Simulation summary

elpasolite BiKCs<sub>2</sub>F<sub>6</sub> / DFT-r2SCAN (remark: has imaginary modes) / most imaginary phonon frequency -60 cm-1 / highest phonon frequency 467 cm-1
KCu<sub>3</sub>O<sub>10</sub>As<sub>2</sub> (C2/m) / DFT-r2SCAN (remark: has imaginary modes) / most imaginary phonon frequency -43 cm-1
FeOTe (Pmma) / r2SCAN+rVV10 (remark: has imaginary modes) / most imaginary phonon frequency -132 cm-1 / highest phonon frequency 550 cm-1
Cr<sub>2</sub>Ag<sub>2</sub>PS<sub>6</sub> (C2/m) / DFT-r2SCAN (remark: has imaginary modes) / most imaginary phonon frequency -26 cm-1 / highest phonon frequency 424 cm-1 / highest longitudinal phonon frequency at gamma 424 cm-1
ScCu<sub>2</sub>YO<sub>2</sub>Se<sub>2</sub> (P4mm) / DFT-r2SCAN (remark: has imaginary modes) / most imaginary phonon frequency -14 cm-1 / highest phonon frequency 620 cm-1 / highest longitudinal phonon frequency at gamma 594 cm-1
rhombohedral arsenic telluride / r2SCAN+rVV10 (remark: has imaginary modes) / most imaginary phonon frequency -25 cm-1 / highest phonon frequency 207 cm-1
ScBaNaSi<sub>2</sub>O<sub>7</sub> (P2<sub>1</sub>/m) / DFT-r2SCAN (remark: has imaginary modes) / most imaginary phonon frequency -32 cm-1 / highest phonon frequency 1103 cm-1 / highest longitudinal phonon frequency at gamma 1103 cm-1
HgC<sub>10</sub>N<sub>2</sub>H<sub>8</sub>Br<sub>2</sub> (Cmmm) / r2SCAN+rVV10 (remark: has imaginary modes) / most imaginary phonon frequency -83 cm-1 / highest phonon frequency 3203 cm-1 / highest longitudinal phonon frequency at gamma 3203 cm-1